First-principles data

gaseous C2H5Cl, name: chloroethane
functional: binary-encounter-Bethe (BEB) theory on G0W0 levels//ωB97X-D3(BJ)
remark: not checked against measurements
electron impact energy at maximum σ_ion: 72 eV

gaseous SiCl2(AsH3), name: (arsine)dichlorosilicon
functional: binary-encounter-Bethe (BEB) theory on G0W0 levels//ωB97X-D3(BJ)
remark: not checked against measurements
electron impact energy at maximum σ_ion: 60 eV

gaseous CH2FCF3, name: 1,1,1,2-tetrafluoroethane
functional: binary-encounter-Bethe (BEB) theory on G0W0 levels//ωB97X-D3(BJ)
remark: not checked against measurements
electron impact energy at maximum σ_ion: 113 eV

gaseous SiF2(SMe), name: difluoro(methanethiolato)silicon
functional: binary-encounter-Bethe (BEB) theory on G0W0 levels//ωB97X-D3(BJ)
remark: not checked against measurements
electron impact energy at maximum σ_ion: 80 eV

gaseous Al(O)Me, name: methyloxoaluminium
functional: binary-encounter-Bethe (BEB) theory on G0W0 levels//ωB97X-D3(BJ)
remark: not checked against measurements
electron impact energy at maximum σ_ion: 72 eV

gaseous Ga(SiMe3)Cl2, name: dichloro(trimethylsilyl)gallium
functional: binary-encounter-Bethe (BEB) theory on G0W0 levels//ωB97X-D3(BJ)
remark: not checked against measurements
electron impact energy at maximum σ_ion: 69 eV

gaseous SbO(OH)2, name: dihydroxooxoantimony
functional: binary-encounter-Bethe (BEB) theory on G0W0 levels//ωB97X-D3(BJ)
remark: not checked against measurements
electron impact energy at maximum σ_ion: 84 eV

gaseous B(AsH3), name: (arsine)boron
functional: binary-encounter-Bethe (BEB) theory on G0W0 levels//ωB97X-D3(BJ)
remark: not checked against measurements
electron impact energy at maximum σ_ion: 55 eV

gaseous SiBrI, name: bromoiodosilylene
functional: binary-encounter-Bethe (BEB) theory on G0W0 levels//ωB97X-D3(BJ)
remark: not checked against measurements
electron impact energy at maximum σ_ion: 54 eV

gaseous InHEt2, name: diethylhydridoindium
functional: binary-encounter-Bethe (BEB) theory on G0W0 levels//ωB97X-D3(BJ)
remark: not checked against measurements
electron impact energy at maximum σ_ion: 72 eV

gaseous AlMe2(NCO), name: (isocyanato)dimethylaluminium
functional: binary-encounter-Bethe (BEB) theory on G0W0 levels//ωB97X-D3(BJ)
remark: not checked against measurements
electron impact energy at maximum σ_ion: 76 eV

gaseous SF4Cl, name: chlorotetrafluorosulfur
functional: binary-encounter-Bethe (BEB) theory on G0W0 levels//ωB97X-D3(BJ)
remark: not checked against measurements
electron impact energy at maximum σ_ion: 100 eV

gaseous Si(allyl)Me3, name: (allyl)trimethylsilane
functional: binary-encounter-Bethe (BEB) theory on G0W0 levels//ωB97X-D3(BJ)
remark: not checked against measurements
electron impact energy at maximum σ_ion: 69 eV

gaseous AsH2(NiPr2), name: (diisopropylamino)arsine
functional: binary-encounter-Bethe (BEB) theory on Hartree-Fock orbitals with an ωB97M-V threshold
remark: not checked against measurements
electron impact energy at maximum σ_ion: 72 eV

gaseous Se(NEt2)(OH), name: (diethylamido)(hydroxo)selenium
functional: binary-encounter-Bethe (BEB) theory on G0W0 levels//ωB97X-D3(BJ)
remark: not checked against measurements
electron impact energy at maximum σ_ion: 73 eV

gaseous BO, name: boron monoxide
functional: binary-encounter-Bethe (BEB) theory on G0W0 levels//ωB97X-D3(BJ)
remark: not checked against measurements
electron impact energy at maximum σ_ion: 86 eV

gaseous ZnMe(OEt), name: ethoxo(methyl)zinc
functional: binary-encounter-Bethe (BEB) theory on G0W0 levels//ωB97X-D3(BJ)
remark: not checked against measurements
electron impact energy at maximum σ_ion: 84 eV

gaseous ZnCl(Me-amd), name: chloro(N,N'-dimethylacetamidinato)zinc
functional: binary-encounter-Bethe (BEB) theory on G0W0 levels//ωB97X-D3(BJ)
remark: not checked against measurements
electron impact energy at maximum σ_ion: 80 eV

gaseous InMeF, name: fluoro(methyl)indium
functional: binary-encounter-Bethe (BEB) theory on G0W0 levels//ωB97X-D3(BJ)
remark: not checked against measurements
electron impact energy at maximum σ_ion: 86 eV

gaseous BCl2(NC4H8), name: dichloro(pyrrolidino)borane
functional: binary-encounter-Bethe (BEB) theory on G0W0 levels//ωB97X-D3(BJ)
remark: not checked against measurements
electron impact energy at maximum σ_ion: 72 eV